Simulation summary

cubic Br6 Cu1 Na2 Pb1 [Fm-3m] by r2SCAN meta-GGA → atomic volume 32.0 Å³/atom